DFT results

VPbO$_{3}$ (space group P4mm) (temperature: 300) was studied in HSE06 hybrid DFT, where its HSE06-BTE ratio of four-phonon to total scattering for heat-conducting modes at room temperature equals 9.7 % and its phonon mean free path at 50% cumulative lattice thermal conductivity at room temperature (BTE, HSE06) equals 84.3 nm.

FeCrWO6 (space group P42nm) (temperature: 300) was studied in HSE06 hybrid DFT, where its HSE06-BTE ratio of four-phonon to total scattering for heat-conducting modes at room temperature equals 8.8 % and its phonon mean free path at 50% cumulative lattice thermal conductivity at room temperature (BTE, HSE06) equals 60.3 nm.